First-principles data

r²SCAN+rVV10 run on C2/m TaTe2(20-1) on Fd-3m C(110) finished: shortest interfacial contact distance = 2.32 Å
r²SCAN+rVV10 run on Au₂O₃(110) covered by AlGaAs₂(100) [zincblende (110)] finished: shortest interfacial contact distance = 1.71 Å
r²SCAN with HSE06 band edges run on ZnTe(110)–RhAs interface (remark: this method failed its lab check) finished: electron Schottky barrier = 1.14 eV, hole Schottky barrier = 0.82 eV
r²SCAN+rVV10 run on tetragonal HfO₂(100) covered by Zn₂PN₃(100) finished: interfacial work of separation = 1.30 J/m^2, shortest interfacial contact distance = 1.94 Å, interface dipole potential = 0.63 eV
r²SCAN+rVV10 run on ThOS(001) covered by NbB₂(101̄1) finished: shortest interfacial contact distance = 1.93 Å, interface dipole potential = -0.27 eV
r²SCAN+rVV10 with HSE06 band edges run on CaZn₂P₂(0001)/SiO₂(001) (P4₁2₁2) finished: barrier height for holes going from CaZn₂P₂ to SiO₂ = 3.72 eV, barrier height for electrons going from SiO₂ to CaZn₂P₂ = -2.34 eV
r²SCAN+rVV10 with HSE06 band edges run on KNdS₂(101̄4)/As₂Se₃(010) (remark: 4f levels left out) finished: barrier height for holes going from KNdS₂ to As₂Se₃ = -0.19 eV, barrier height for electrons going from As₂Se₃ to KNdS₂ = 0.92 eV
r²SCAN+rVV10 with HSE06 band edges run on P63mc CdBr2(0001) [4H polytype] on Fm-3m ThO2(111) finished: barrier height for holes going from CdBr₂ to ThO₂ = -1.31 eV, barrier height for electrons going from ThO₂ to CdBr₂ = -3.45 eV
r²SCAN+rVV10 run on P31c Si3N4(10-10) on R-3m NaTmS2(10-14) finished: interfacial work of separation = 1.26 J/m^2, shortest interfacial contact distance = 2.14 Å, interface dipole potential = 0.45 eV
r²SCAN+rVV10 run on Ba₂OTe(001) covered by GdAlO₃(100) finished: interfacial work of separation = 0.88 J/m^2, shortest interfacial contact distance = 2.67 Å, interface dipole potential = 0.57 eV
r²SCAN with HSE06 band edges run on β-Ga₂O₃(001)–PdBi₂ interface (remark: this method failed its lab check) finished: electron Schottky barrier = 1.16 eV, hole Schottky barrier = 3.02 eV
r²SCAN+rVV10 run on bilayer AgBiP2Se6 finished: k_n = 40.9 GPa/nm, interlayer shear stiffness = 18.1 GPa/nm, spacing between the closest atomic planes of the two layers = 3.080 Å
r²SCAN+rVV10 run on CaMg₂As₂(0001) covered by Bi(0001) finished: shortest interfacial contact distance = 3.06 Å, interface dipole potential = 0.09 eV
HSE06 with r²SCAN's spin-orbit shift run on SnS on ZrNI finished: theoretical bandgap of ZrNI = 1.168 eV, theoretical bandgap of SnS = 2.126 eV
r²SCAN+rVV10 run on Im-3m K(110) on I4/mmm ZrH2(101) finished: interfacial work of separation = 0.66 J/m^2, shortest interfacial contact distance = 2.67 Å, work function of K minus that of ZrH₂ = -1.39 eV
r²SCAN run on GaP on Si(001) with In incorporated on Si sites at the interface, 1.69×10¹⁴ per cm² finished: interface segregation energy E_seg with respect to bulk Si = -0.82 eV
r²SCAN+rVV10 run on hexagonal BN(0001) covered by Rh(110) finished: shortest interfacial contact distance = 2.29 Å, interface dipole potential = 0.95 eV
r²SCAN+rVV10 with HSE06 band edges run on Bi₂O₂Se(103)/cubic ZnS(110) finished: barrier height for holes going from Bi₂O₂Se to ZnS = 0.61 eV
r²SCAN+rVV10 run on CdBr₂(0001) [4H polytype] covered by rhombohedral MoS₂(0001) finished: interfacial work of separation = 0.25 J/m^2, shortest interfacial contact distance = 3.48 Å, interface dipole potential = 0.07 eV
r²SCAN+rVV10 with HSE06 band edges run on TiIr₃(100)/BaWO₄(001) stack (remark: this method failed a lab check: a barrier's change between two metals on one substrate) finished: electron Schottky barrier = 2.14 eV, hole Schottky barrier = 4.08 eV
r²SCAN+rVV10 run on V₂B₃(010) covered by PtSn₂(110) finished: interfacial work of separation = 3.14 J/m^2, shortest interfacial contact distance = 2.34 Å, work function of PtSn₂ minus that of V₂B₃ = 0.43 eV
r²SCAN with hybrid band edges run on amorphous Ta0.9Nb0.1O2.5 on 4H-SiC (remark: a learned potential made the glass) finished: valence-band offset ΔE_v (barrier for holes) = 2.102 eV
r²SCAN+rVV10 run on TiO₂(100) (P4₂/mnm) covered by TiS₃(001) finished: interfacial work of separation = 0.25 J/m^2, shortest interfacial contact distance = 3.05 Å, interface dipole potential = -0.23 eV
r²SCAN+rVV10 run on AuSn(101̄1) covered by TiRe(100) finished: interfacial work of separation = 3.71 J/m^2, shortest interfacial contact distance = 2.72 Å, work function of TiRe minus that of AuSn = 0.35 eV